Computed values

According to r2SCAN, stannite-type Cu2MnS4Sn (at a temperature of 300 K) has an ω at 50% κph accumulation (100 nm grains) of 48 1/cm and an ω at 90% κph accumulation (100 nm grains) of 104 1/cm.